Task: estimate the r2SCAN+D3(BJ) result for NaPt2Se3 (R-3m) (remark: doubtful).
Answer: static dielectric constant κ 14.0